First-principles data

Calculations on Zn₃AsCl₃ (space group Pm) with HSE yield a formation energy of -0.93 eV per atom.